DFT results

tetragonal RuO2 (ruthenium dioxide) in #136, rutile-type structure, in shear on (110) along [001], other stresses relaxed | r²SCAN (remark: run without spin, though a magnetic state lies lower at the highest stress; past the peak, where the crystal may have given way; past the first instability in r2SCAN) | strain energy at 29.3% shear strain: 356.2 meV atom⁻¹
hexagonal NbSi2 (niobium disilicide) in #180, C40 structure, in shear on (0001) along [01-10], other stresses relaxed | r²SCAN | strain energy at 19.7% shear strain: 231.3 meV atom⁻¹ | strain energy at 20.4% shear strain: 245.2 meV atom⁻¹ | strain energy at 21% shear strain: 257.5 meV atom⁻¹ | strain energy at 21.4% shear strain: 264.7 meV atom⁻¹ | strain energy at 21.9% shear strain: 272.5 meV atom⁻¹ | strain energy at 22.8% shear strain: 285.8 meV atom⁻¹
cubic CdTe (cadmium telluride) in #216, in compression along [100], other stresses relaxed | r²SCAN | deformation energy (12% compressive strain): 31.1 meV atom⁻¹ | deformation energy (14% compressive strain): 40.9 meV atom⁻¹ | deformation energy (16% compressive strain): 51.5 meV atom⁻¹ | deformation energy (18% compressive strain): 63.0 meV atom⁻¹ | deformation energy (20% compressive strain): 75.1 meV atom⁻¹ | deformation energy (22% compressive strain): 88.0 meV atom⁻¹
cubic RuAl (ruthenium aluminide) in #221, in tension along [210], other stresses relaxed | r²SCAN | energy relative to the unstrained structure at 15% tensile strain: 193.8 meV atom⁻¹
cubic InAs (indium arsenide) in #216, in shear on (110) along [1-10], other stresses relaxed | r²SCAN | strain energy at 21% shear strain: 68.9 meV atom⁻¹ | strain energy at 24.5% shear strain: 91.8 meV atom⁻¹ | strain energy at 28% shear strain: 117.3 meV atom⁻¹ | strain energy at 31.5% shear strain: 145.1 meV atom⁻¹ | strain energy at 35% shear strain: 175.1 meV atom⁻¹ | strain energy at 38.5% shear strain: 206.5 meV atom⁻¹
W (tungsten) in #229, ordered alloy with Ir substituting for 1 of 16 W atoms, neutral W15Ir cell of symmetry Pm-3m, in tension along [100], other stresses relaxed | r²SCAN | energy relative to the unstrained structure at 1% tensile strain: 1.9 meV atom⁻¹ | energy relative to the unstrained structure at 2.5% tensile strain: 11.4 meV atom⁻¹ | energy relative to the unstrained structure at 5% tensile strain: 42.3 meV atom⁻¹ | energy relative to the unstrained structure at 7.5% tensile strain: 87.3 meV atom⁻¹ | energy relative to the unstrained structure at 10% tensile strain: 141.2 meV atom⁻¹ | energy relative to the unstrained structure at 12.5% tensile strain: 198.7 meV atom⁻¹
cubic RuSi (ruthenium monosilicide) in #221, in shear on (001) along [100], other stresses relaxed | r²SCAN | strain energy at 1.4% shear strain: 0.6 meV atom⁻¹ | strain energy at 3.5% shear strain: 3.7 meV atom⁻¹ | strain energy at 7% shear strain: 16.5 meV atom⁻¹ | strain energy at 10.5% shear strain: 39.5 meV atom⁻¹
cubic PtAl2 (platinum dialuminide) in #225, fluorite-type structure, in compression along [111], other stresses relaxed | r²SCAN (remark: past the first instability in r2SCAN) | deformation energy (20% compressive strain): 350.4 meV atom⁻¹ | deformation energy (22% compressive strain): 428.2 meV atom⁻¹ | deformation energy (24% compressive strain): 509.3 meV atom⁻¹
cubic BAs (boron arsenide) in #216, in hydrostatic tension | r²SCAN | strain energy at 12% mean linear strain: 541.4 meV atom⁻¹ | strain energy at 14% mean linear strain: 695.0 meV atom⁻¹ | strain energy at 16% mean linear strain: 856.5 meV atom⁻¹ | strain energy at 18% mean linear strain: 1023.1 meV atom⁻¹ | strain energy at 20% mean linear strain: 1192.8 meV atom⁻¹